1. Ge₂SbSe₃Y₆ (No. 12): r²SCAN+rVV10 mean Bader basin volume (Y) 16.2 Å³, mean Bader basin volume (Ge) 34.7 Å³, mean Bader basin volume (Sb) 38.8 Å³, mean Bader basin volume (Se) 33.4 Å³